First-principles data

We ran LDA on trigonal AlSnTe<sub>3</sub> in P-31m, trigonal and found that its C<sub>13</sub> is 9.27 GPa, its C<sub>33</sub> is 27.58 GPa, its C<sub>44</sub> is 1.16 GPa and its ν<sub>VRH</sub> is 0.347. When SrLaNi2N2 in P-4m2, #115 is calculated with GGA-PBEsol, the C<sub>13</sub> is 64.74 GPa, the C<sub>33</sub> is 171.6 GPa, the C<sub>44</sub> is 39.93 GPa, the max. atomic spin moment m<sub>s</sub> is 0.115 Bohr magnetons, the ν<sub>VRH</sub> is 0.316 and the polycrystalline longitudinal sound velocity is 5.344 km/s. When rhombohedral Hf<sub>2</sub>InN in R3m, rhombohedral is calculated with GGA-PBEsol, the C<sub>13</sub> is 103.6 GPa, the C<sub>33</sub> is 254.6 GPa, the C<sub>44</sub> is 94.55 GPa, the ν<sub>VRH</sub> is 0.246, the polycrystalline longitudinal sound velocity is 4.783 km/s and the polycrystalline shear wave velocity is 2.775 km/s. We ran GGA-PBEsol on tetragonal AuAg<sub>2</sub>Sn in P4/mmm, tetragonal and found that its C<sub>13</sub> is 93.06 GPa, its C<sub>33</sub> is 136.6 GPa, its C<sub>44</sub> is 23.67 GPa, its Drude plasma energy ħω_p averaged over directions is 7.897 eV, its basal-plane Drude plasma energy ħω_p is 8.032 eV and its c-axis Drude plasma frequency is 7.620 eV. When SrCa2As2 in P-3m1 is calculated with LDA, the C<sub>13</sub> is 32.16 GPa, the C<sub>33</sub> is 46.21 GPa, the C<sub>44</sub> is 34.53 GPa, the ν<sub>VRH</sub> is 0.274, the polycrystalline longitudinal sound velocity is 4.461 km/s and the polycrystalline shear wave velocity is 2.489 km/s. When rhombohedral ordered Na<sub>0.8</sub>K<sub>0.2</sub>H in R-3m, rhombohedral is calculated with GGA-PBEsol, the C<sub>13</sub> is 8.89 GPa, the C<sub>33</sub> is 48.33 GPa, the C<sub>44</sub> is 17.35 GPa, the ν<sub>VRH</sub> is 0.187, the polycrystalline longitudinal sound velocity is 5.419 km/s and the polycrystalline shear wave velocity is 3.363 km/s. We ran SG4 on hexagonal Li<sub>2</sub>Ba<sub>2</sub>SbBi in P-6m2, hexagonal and found that its C<sub>13</sub> is 20.03 GPa, its C<sub>33</sub> is 41.02 GPa, its C<sub>44</sub> is 27.23 GPa, its ν<sub>VRH</sub> is 0.193, its polycrystalline longitudinal sound velocity is 3.398 km/s and its polycrystalline shear wave velocity is 2.096 km/s. When ScCdGa in P-6m2 is calculated with GGA-PBEsol, the C<sub>13</sub> is 46.36 GPa, the C<sub>33</sub> is 121.8 GPa, the C<sub>44</sub> is 53.72 GPa, the Drude plasma energy ħω_p averaged over directions is 4.662 eV, the basal-plane Drude plasma energy ħω_p is 4.358 eV and the c-axis Drude plasma frequency is 5.216 eV. We ran GGA-PBEsol on rhombohedral ZnIn<sub>2</sub>GeO<sub>6</sub> in R3, rhombohedral and found that its C<sub>13</sub> is 77.50 GPa, its C<sub>33</sub> is 192.6 GPa, its C<sub>44</sub> is 46.46 GPa, its ν<sub>VRH</sub> is 0.321, its polycrystalline longitudinal sound velocity is 5.721 km/s and its polycrystalline shear wave velocity is 2.937 km/s. We ran GGA-PBEsol on tetragonal BeGa<sub>2</sub>SiN<sub>4</sub> in I-42m, tetragonal and found that its C<sub>13</sub> is 155.2 GPa, its C<sub>33</sub> is 324.8 GPa, its C<sub>44</sub> is 179.4 GPa, its ν<sub>VRH</sub> is 0.240, its polycrystalline longitudinal sound velocity is 8.788 km/s and its polycrystalline shear wave velocity is 5.141 km/s. We ran AM05+U on tetragonal Zn<sub>2</sub>SiO<sub>4</sub> (zinc orthosilicate) in I-42m, tetragonal and found that its C<sub>13</sub> is 98.69 GPa, its C<sub>33</sub> is 140.9 GPa, its C<sub>44</sub> is 67.43 GPa, its ν<sub>VRH</sub> is 0.328, its polycrystalline longitudinal sound velocity is 6.045 km/s and its polycrystalline shear wave velocity is 3.058 km/s. When tetragonal TiAl<sub>2</sub>Si in I4/mmm, tetragonal is calculated with GGA-PBEsol, the C<sub>13</sub> is 48.13 GPa, the C<sub>33</sub> is 241.3 GPa, the C<sub>44</sub> is 84.04 GPa, the Drude plasma energy ħω_p averaged over directions is 3.701 eV, the basal-plane Drude plasma energy ħω_p is 3.611 eV and the c-axis Drude plasma frequency is 3.877 eV. We ran HISS on La2AlCd in P4/mmm and found that its C<sub>13</sub> is 42.15 GPa, its C<sub>33</sub> is 73.04 GPa, its C<sub>44</sub> is 45.92 GPa, its ν<sub>VRH</sub> is 0.254, its polycrystalline longitudinal sound velocity is 3.880 km/s and its polycrystalline shear wave velocity is 2.229 km/s. When tetragonal Ti<sub>2</sub>FeCoAl<sub>8</sub> in I4/mmm, tetragonal is calculated with GGA-PBEsol, the C<sub>13</sub> is 99.77 GPa, the C<sub>33</sub> is 146.5 GPa, the C<sub>44</sub> is 125.4 GPa, the max. atomic spin moment m<sub>s</sub> is 0.735 Bohr magnetons, the ν<sub>VRH</sub> is 0.290 and the polycrystalline longitudinal sound velocity is 6.976 km/s. We ran GGA-PBEsol on hexagonal AuRhO<sub>2</sub> in P6<sub>3</sub>/mmc, hexagonal and found that its C<sub>13</sub> is 165.8 GPa, its C<sub>33</sub> is 379.7 GPa, its C<sub>44</sub> is 32.22 GPa, its ν<sub>VRH</sub> is 0.381, its polycrystalline longitudinal sound velocity is 4.848 km/s and its polycrystalline shear wave velocity is 2.123 km/s. We ran rev-vdW-DF2 on rhombohedral La<sub>2</sub>PtTe in R-3m, rhombohedral and found that its C<sub>13</sub> is 48.28 GPa, its C<sub>33</sub> is 106.3 GPa, its C<sub>44</sub> is 29.88 GPa, its ν<sub>VRH</sub> is 0.312, its polycrystalline longitudinal sound velocity is 3.523 km/s and its polycrystalline shear wave velocity is 1.840 km/s.